Simulation summary

compound; system; method; remark; shortest bond from adsorbate Mo to surface Co [Å]; shortest bond from adsorbate C to surface Co [Å]; largest change in Mo-C bond length on adsorption [Å]; largest change in C-C bond length on adsorption [Å]; largest change in C-H bond length on adsorption [Å]
Mo(C6H6)2 adsorbed on bare Co(0001); coverage 1.19 per nm², intact; r2SCAN+rVV10; partly dissociated, with a bond stretched by over 18%; 2.53; 2.05; 1.022; 0.058; 0.043